Calculated properties

[hybrid DFT (HSE06)] cobalt monophosphide (CoP) (Pnma): spin moment of Co = 0.41 μB
[hybrid DFT (HSE06)] Pb7O4(BO3)Br3 (C2/c): calculated least direct gap = 3.00 eV